{"formula": "a Si vacancy near the interface of SiO2 on Si(001) (model 3)", "case": "2.0 Å into the Si from interface 2, at a site bonded to 4 Si", "xc": "HSE06", "remark": "one site in one model; one charge is only metastable; a nearby site is lower; a lower state of another sort isn't counted; the defect moves or rebonds away from this site; includes a wider rearrangement of the stack; not converged with the cell's size; this method missed its lab check", "transition level above valence band of Si (+2/0) [eV]": -0.85, "transition level below conduction band of Si (+2/0) [eV]": 1.98, "transition level above valence band of amorphous SiO2 (+2/0) [eV]": 3.30, "transition level below conduction band of amorphous SiO2 (+2/0) [eV]": 4.17}
{"formula": "near-interface H interstitial in HfO2/Si(001)", "case": "2.2 Å into the amorphous HfO2 from interface 1, the upper (001) face of Si against HfO2, bonded to 1 O at charge +1, bonded to 1 Hf + 1 Si at charge -1", "xc": "HISS", "remark": "one site in one model; one charge is only metastable; its depth differs with its charge; the same calculation in HSE06 missed its lab check", "transition level above valence band of Si (+1/-1) [eV]": 1.59}
{"formula": "near-interface N dangling bond back-bonded to two Si for Si3N4 on Si(001)", "case": "0.4 Å into the amorphous Si3N4 from interface 1", "xc": "HISS", "remark": "one site in one model; the defect moves or rebonds away from this site; the same calculation in HSE06 missed its lab check", "transition level above valence band of Si (+1/0) [eV]": 0.46, "transition level above valence band of Si (0/-1) [eV]": 0.85}
{"formula": "Si DB with Si_2O backbonding near the interface of Al2O3/SiO2/Si(001)", "case": "0.5 Å into the Si from interface 4, the lower (001) face of Si against SiO2", "xc": "HISS", "remark": "one site in one model; one charge is only metastable; the same calculation in HSE06 failed its lab check", "transition level above valence band of Si (0/-1) [eV]": 1.67}